ferroelectric orthorhombic HfO₂, Ti dopant on a Hf site next to a H interstitial (Ti(Hf)–Hᵢ), charge +2, spin 1/2, about C1 symmetry, nucleus: Ti with 7 O at 1.89 to 2.43 Å and 1 H at 2.33 Å, part of the defect, 2.07 Å from the atom with the most spin
functional: HSE06
remark: the electron may be partly the host's own
net unpaired spin inside the atomic Voronoi polyhedron: -0.045 electrons
s contribution to the site's PAW-sphere spin magnetisation: -0.002 electrons
p-orbital spin population in the atom's PAW sphere: -0.003 electrons
d-projected spin magnetization within the atom's PAW sphere: -0.044 electrons

SnF₄(001), ligand transfer F* + Hhfac → hfac* + HF, which hands hfac to a top Sn atom (originally bonded to 6 F), 1.65 nm² surface cell
functional: HSE06-D3(BJ)//r²SCAN+rVV10
remark: not checked against measurements
energy of the deepest well located, relative to the separated reactants: -0.42 eV
reaction energy from the most stable bound state found to the separated products: 0.59 eV

S_N at an interfacial N dangling bond with three Ga back-bonds in Si₃N₄ on the polar faces of GaN, N-face GaN(000-1)/Si₃N₄, interface no. 2, 1.0 Å on the GaN side
functional: HSE06
remark: one site in one model; the carrier is trapped on other atoms nearby; this method missed its lab check
Fermi level position above the GaN VBM where the stable charge state changes between +2 and +1: 0.69 eV

amorphous Si₂N₂O with 1.7 × 10¹⁴ NH₂/cm², 3.4 × 10¹⁴ OH/cm² and 3.4 × 10¹⁴ NH/cm², etch step (*N)(*O)2SiF + HF(g) + NH3(g) → (*N)(*O)SiF2 + *OH + NH3(g) (HF breaking the Si-O back bond, with NH3 as the proton's relay), Si centre, starting bond lengths Si–F 1.59 Å, Si–O 1.62 Å, Si–O 1.62 Å, Si–N 1.70 Å, 1.62 Å bond cleaved, surface area per cell 1.18 nm²
functional: r²SCAN+rVV10
remark: one patch of a glass that a learned potential made; one site of one small amorphous model; the surface is metastable, as it has a lower form
slab valence band maximum (VBM) including surface states, relative to vacuum, before reaction: -6.01 eV
energy of the lowest unoccupied state of the initial slab, referenced to vacuum: -1.52 eV

reaction Ti(C6H6)* → Ti(cyclo[CCHCHCHCHCH])* + H* on Si/Ti-terminated Ti5Si3(0001)
functional: r²SCAN+rVV10//rev-vdW-DF2
remark: the same calculation in rev-vdW-DF2 missed its lab check; run without spin, with rev-vdW-DF2's change with spin added; the program warned about an electronic state
forward activation barrier from the adsorbed reactant: 0.82 eV

homogeneous gas reaction in which GaH₂F and SiH₄ swap ligands to yield GaH₃ and SiH₃F
functional: CCSD(T)//ωB97X-D3(BJ)
remark: not checked against measurements; its basis overbinds saddles with such heavy atoms, so the barrier is probably too low
ΔH‡ (298 K, singlet path, vs. separated reactants): 21.3 kJ/mol

the reaction CH3N(CH2)CH2CH2N(CH3)CH3* → CH3N(CH3)CH2CH2NCH3* + CH2* on Al-terminated NiAl(100)
functional: harmonic transition-state theory on rev-vdW-DF2
remark: this method missed its lab check on barriers; the program warned about an electronic state
log10 k_fwd (s⁻¹) at 200 °C: 4.3
log10 k_fwd (s⁻¹) at 300 °C: 6.0
log10 k_fwd (s⁻¹) at 400 °C: 7.2
log10 of the reverse rate constant in s⁻¹ at 300 °C, per site at unit coverages: -4.8

amorphous gallium zinc oxide with an atomic Ga:Zn ratio of 5:1, O atom (neighbours Ga at 1.86 Å (which has 4 O), Ga at 1.89 Å (4 O), Zn at 1.99 Å (4 O); 2.47 Å from the defect) at an O vacancy (charge +2; the missing O was bonded to 2 Ga and 1 Zn; nearest metals Zn at 2.1 Å, Ga at 2.4 Å, Ga at 2.6 Å, Ga at 2.9 Å and Ga at 3.2 Å)
functional: r²SCAN ΔSCF
remark: not checked against measurements; a learned potential made the glass; without the cell's charged background, about 0.2 eV higher per unit of positive charge
XPS chemical shift ΔEb of the O 1s level relative to its mean in the defect-free film: 0.45 eV

bare GaP(110), etch step (*Cl)(*PCl)GaCl2 → the surface without it + GaCl3(g) (GaCl3 leaving; once the site has reacted with 3 Cl2), 1.25 nm² cell
functional: HSE06-D3(BJ)//r²SCAN+rVV10
remark: not checked against measurements; no saddle was found
reaction barrier: 1.47 eV
highest overall barrier between any state and a later state, with the desorption step counted: 1.47 eV

the aqueous cleavage of the Sn-O bond of Sn(CH3)(OH)2-OSn(OH)2CH3 (a cluster model of a tin-oxo resist) by H2O2 (keeping its O-O bond), 3 further explicit waters, etchant at 1 mol/L, a path on which the metal first binds the new group
functional: r²SCAN-D4/SMD//B3LYP-D4
remark: this method missed its lab check; includes the metal's uptake of water; the metal may hold too few waters; forms with a further bridge, which can be much lower, were left out
relative Gibbs energy of the post-reaction complex (25 °C, separated reactants as zero): -17.8 kJ/mol

β-Si₃N₄, C dopant on a N site next to a N vacancy (CN–VN), at N sites with 3 Si neighbors (average 1.73 Å) and 3 Si neighbors (average 1.74 Å), spin moment 0 μB in the 0 charge state and 1 μB in the -1 charge state
functional: HSE06
remark: one vibration describes it poorly; from an extrapolated curve; such barriers missed their lab check, and real ones can be far lower
classical electron-capture energy barrier from the crossing of the configuration-coordinate curves, initial charge 0: 0.09 eV

organosilicate glass (SiCOH) with CH2 as a quarter of its bridges (modelled as Si32C16O48H32), reaction Si-O + CH3OH → Si-OCH3 + H-O of one molecule with one Si-O bond, at one 1.64 Å bond picked for a low transition state, with the attacked Si bonded to 3 O and 1 C, and the leaving O to 2 Si at an angle of 131° to the bond
functional: rev-vdW-DF2 on r²SCAN+rVV10 geometries
remark: the same calculation in r2SCAN+rVV10 missed its lab check on reaction energies; the glass is a bond-switching model
ΔE_rxn (vs. free molecule + empty glass, negative = favourable): 0.34 eV

Ge(110) with a full layer of H, one on each top Ge atom, etch step Br2(g) → Br (held as an anion, near the surface but with no covalent bond to it) + Br (on the site's own Ge and its neighbour Ge), with the surface's Ge-Ge (the named bond) parted (the first reaction of Br2 near the Ge-Ge chain bond of (*Ge)(*GeH)2GeBr), 1.36 nm² surface cell
functional: r²SCAN+rVV10
ΔE_ZPE for the barrier measured from the adsorbed state: 0.00 eV
zero-point energy correction to the transition-state energy, relative to the separated reactants: 0.02 eV
zero-point correction to the adsorption energy before reaction: 0.01 eV
zero-point correction to ΔEr, infinitely separated reactants to product: 0.02 eV

near-interface Si dangling bond with three O back-bonds at SiO₂/Si(110), 4.3 Å into the amorphous SiO2 from interface 2, total charge 0, reaction: Si-H + H2O → Si-OH + H2
functional: r²SCAN+rVV10
remark: one path at one site in one model; may include a change elsewhere in the stack; the reactants have a lower arrangement; not checked against measurements
E_rel of the initial state (ref. charge-neutral passivated site alone and free H₂O): 0.14 eV

α-Al₂O₃ (space group R-3c), Hf dopant on an Al site next to a Zr dopant on an Al site (HfAl–ZrAl), lowest-energy configuration for each charge state
functional: r²SCAN
remark: not checked against measurements
lowest eigenvalue of the elastic dipole tensor in charge state 0 (positive for lattice expansion): 25.7 eV
P2 (q = 0), elastic dipole tensor eigenvalue with P1 ≤ P2 ≤ P3 (positive for expansion): 41.7 eV
P1 in the 0 charge state (elastic dipole principal values ordered P1 ≥ P2 ≥ P3, positive for dilatation of the crystal): 41.7 eV

IrSi (space group Pnma), interstitial P, P takes a site of Si and pushes that atom out, under 1 bar of P2, if no compound forms
functional: r²SCAN
remark: not checked against measurements; the lowest interstitial has a host atom off its site, which may take a high barrier to reach; in the undisturbed crystal it would dissolve less, bind to vacancies more strongly and perhaps move faster
log10 of the phosphorus solubility (atoms per host atom) at 100 °C: -18.9
log10 of the phosphorus solubility (atoms per host atom) at 400 °C: -12.5
log10 of the phosphorus solubility (atoms per host atom) at 800 °C: -9.5